| Formula | Case | Functional | Normal translational energy of SiH at t = 8.13 fs [eV] | Normal translational energy of SiH at t = 15.65 fs [eV] | Normal translational energy of SiH at t = 26.82 fs [eV] | Normal translational energy of SiH at t = 39.85 fs [eV] | Normal translational energy of SiH at t = 60.15 fs [eV] | Normal translational energy of SiH at t = 88.4 fs [eV] |
|---|---|---|---|---|---|---|---|---|
| H-terminated Si(100)-(2×1) (one H per dimer atom) | recoil ejection of SiH from the surface, kick 25° from the outward normal at a random open azimuth to the group SiH as a whole, which has 3 Si-Si bonds to the surface and whose Si lies 1.39 Å below the highest atom, 1.18 nm² cell at 0 K, one trajectory after a recoil of 9.44 eV | r²SCAN molecular dynamics | 6.62 | 4.70 | 2.49 | 1.37 | 0.59 | 0.38 |